First-principles data

- Ag3Cu in P4/nmm: r²SCAN shortest Cu–Cu bond length 2.46 Å, shortest Cu–Ag distance 2.69 Å, shortest Ag–Ag bond length 2.87 Å
- LaNp2O6 in P-1: r2SCAN+U shortest Np–O distance 2.09 Å, shortest La–O distance 2.42 Å